GGA-PBEsol run on AlZnPtPd5 (space group P4/mmm) finished: volume = 14.3 Å³ per atom
r2SCAN meta-GGA run on ordered AlAs0.875Sb0.125 (space group Pm), neutral hydrogen interstitial (H(i)), 32-atom supercell, elemental reference states finished: formation energy = 1.99 eV
GGA-PBEsol run on Cu2ZnHfS4 (space group I-4) finished: lattice constant a = 5.332 Å, lattice constant c = 10.82 Å
r²SCAN+rVV10 run on GeBi4Te7 (space group P-3m1), neutral germanium-on-bismuth antisite (GeBi) (site 1 of 2), 36-atom supercell, elemental reference states finished: formation energy = 1.01 eV